Calculated properties

one-shot HSE06 on r²SCAN+rVV10 orbitals and geometries run on a free-standing (101) film of 10 cation layers cut from tetragonal (P42/nmc) Hf0.5Zr0.5O2, indexed on a 3.6 × 3.6 × 5.2 Å cell, Hf and Zr in alternate planes, bare (remark: not checked against measurements; the k-mesh can miss a band edge) finished: electron affinity (from the bulk band edge, mean of both faces) = 2.27 eV
r²SCAN-D4/SMD//B3LYP-D4 run on the aqueous cleavage of the Si-N bond of Si(OPO(OH)2)(OH)2-NHSiH3 (a cluster model of nitride in phosphoric acid) by HF, 3 further explicit waters, etchant at 1 mol/L, associative path (remark: this method missed its lab check; ωB97M-V's Si-N barriers are far below those from measured etch rates) finished: Gibbs energy barrier at 25 °C (largest rise from the reactants or any minimum reached first) = 29.8 kJ/mol, log10 of the Eyring rate per bond in s⁻¹ (25 °C, 1 mol/L of etchant) = 7.6
r²SCAN + T-matrix and Boltzmann transport run on 4H-silicon carbide (space group P6_3mc, hexagonal), beryllium-for-carbon substitution, 4H, C(k) site, q = +4, off-center Be (vacancy-interstitial-like), no phonon-carrier scattering, orientational average (remark: this method missed its lab check on dopants that give free carriers; the defect's scattering is probably a little low) finished: threshold defect concentration (lowering the lattice thermal conductivity at 300 K by 10%) = 3.7e+18 cm⁻³, threshold defect concentration (lowering the lattice thermal conductivity at 300 K by 50%) = 6.8e+19 cm⁻³
scalar-relativistic PBE0 run on isolated As⁰–Hg⁰ atom pair, lowest electronic state found, relative to the separated-atom limit (remark: not checked against measurements) finished: interaction energy (1.4 Å apart) = 36.12 eV, interaction energy (1.5 Å apart) = 23.29 eV, interaction energy (1.6 Å apart) = 14.98 eV, interaction energy (1.8 Å apart) = 6.057 eV, interaction energy (2 Å apart) = 2.365 eV, interaction energy (2.2 Å apart) = 0.981 eV
r²SCAN+rVV10 run on vacuum-separated HfO2 (111) slab containing 5 cation planes and constructed from the non-centrosymmetric orthorhombic structure (space group Pca2_1), P ∥ c, F⁻(ads) on the P+ face and substitutional F_O on the P− face, 1 of each per 45 Å² cell (remark: not checked against measurements) finished: mean bond length in cation layer 1 (counted from the polarization's positive face) = 2.112 Å, mean bond length in cation layer 2 (counted from the polarization's positive face) = 2.130 Å, mean bond length in cation layer 3 (counted from the polarization's positive face) = 2.131 Å, mean bond length in cation layer 4 (counted from the polarization's positive face) = 2.130 Å, mean bond length in cation layer 5 (counted from the polarization's positive face) = 2.105 Å
B2GP-PLYP-D3(BJ)//ωB97X-D3(BJ) run on gas-phase EI fragmentation TiClBr + e⁻ → [TiBr]⁺ + Cl + 2e⁻ (remark: not checked against measurements) finished: thermochemical threshold energy at 0 K = 11.98 eV
binary-encounter-Bethe (BEB) theory on Hartree-Fock orbitals with an ωB97M-V threshold run on gaseous Zr(NEt2)4, name: tetrakis(diethylamido)zirconium (remark: not checked against measurements; Hartree-Fock's electronic state may differ from DFT's) finished: total electron-impact ionization cross section at 8 eV = 0.206 Å², total electron-impact ionization cross section at 10 eV = 1.06 Å², total electron-impact ionization cross section at 12 eV = 2.47 Å², total electron-impact ionization cross section at 15 eV = 6.73 Å², total electron-impact ionization cross section at 20 eV = 18.5 Å², total electron-impact ionization cross section at 30 eV = 36.5 Å²
r²SCAN+rVV10 run on free-standing (100) slab of antipolar orthorhombic (Pbca) ZrO2 with 7 cation layers, hkl relative to a 10.1 Å × 5.3 Å × 5.1 Å cell, unpassivated (remark: not checked against measurements; the k-mesh can miss a band edge) finished: ionisation energy (face with the higher vacuum level) = 7.39 eV, ionisation energy (face with the lower vacuum level) = 7.28 eV, electron affinity (face with the higher vacuum level) = 3.57 eV, electron affinity (face with the lower vacuum level) = 3.47 eV, calculated band gap (counting any surface states) = 3.81 eV
PBEsol on rescaled r²SCAN geometries run on scandium trialuminide (Al3Sc) (space group Pm-3m, cubic), unsupported Ø 0.8 nm nanowire with [100] axial orientation, made, wire stoichiometry Al9Sc3, 12 atoms in the 1D unit cell, temperature 300 K, axial current flow (remark: not checked against measurements) finished: ballistic conductance = 5.00 G₀, ballistic conductance per cross-sectional area = 0.779 ×10¹⁵ S/m², ratio to the bulk's ballistic conductance per area = 1.33, ratio to the bulk's conductivity (at the same constant relaxation time) = 0.452
r²SCAN ΔSCF on r²SCAN+rVV10 geometries run on bare Ru(0001) surface, Ta atom (in C8H24N4Ta; bonded to 4 N, and to Ru of the surface) of reacted Ta(NMe2)5 (split into C8H24N4Ta (on Ru) and C2H6N (on Ru)), θ = 0.99 nm⁻² (remark: its lab check passed, but had no case like this; its calibration, in a metal, may not carry over; other products may be lower; less sure for a transition metal in a compound) finished: core-level Ta 4f7/2 binding energy (from the Fermi level, calibrated to one measured line) = 23.98 eV
ωB97X-D3(BJ) run on gaseous FCO, name: fluoroformyl radical finished: harmonic wavenumber (mode 1 of 3 in ascending order) = 640 cm-1, harmonic wavenumber (mode 2 of 3 in ascending order) = 1068 cm-1, harmonic wavenumber (mode 3 of 3 in ascending order) = 1952 cm-1
PBEsol + a Boltzmann size-effect model run on Al4Ca (space group I4/mmm, tetragonal), single-crystalline, specularity parameter p = 0, average over crystal orientations (remark: not checked against measurements; its bulk resistivity comes from a calculation that missed its lab check) finished: square-wire resistivity at 295 K (5 nm wide) = 64.7 μΩ cm, square-wire resistivity at 295 K (10 nm wide) = 44.7 μΩ cm, square-wire resistivity at 295 K (20 nm wide) = 34.6 μΩ cm, square-wire resistivity at 295 K (50 nm wide) = 28.8 μΩ cm